Computed values

With r2SCAN-L, we obtain for Ta5CdS12 (space group P31m) (middle pair) a density of states within about 0.4 eV of the Fermi level of 0.337 states/eV per atom.